Calculated properties

Calculations on BrCl (Cmcm) with HSE06+D3 yield a lattice constant a of 6.970 Å, a lattice constant b of 4.920 Å, a lattice constant c of 7.642 Å, a density of 2.923 g/cm³, a mean distance to the nearest neighbour of 2.372 Å and a shortest distance from Cl to its first shell of neighbours of 2.372 Å.
With HSE12s, we obtain for SrMgCu$_{2}$Cd$_{2}$ (P-3m1, #164) a volume of 23.0 Å³/atom.
With PBEsol+D3(BJ), we obtain for SrCa3O4 (Pm-3m) (+3% biaxial strain in the (001) plane) a static dielectric constant of 29.4.
Calculations on strontium orthogermanate (Sr$_{2}$GeO$_{4}$) (P2$_{1}$/m, #11) with DFT-r2SCAN yield a lowest optical phonon at the zone centre (negative if imaginary) of -33.21 cm⁻¹, a mean electronic relative permittivity of 3.076 and a long-wavelength refractive index (mean over directions) of 1.754.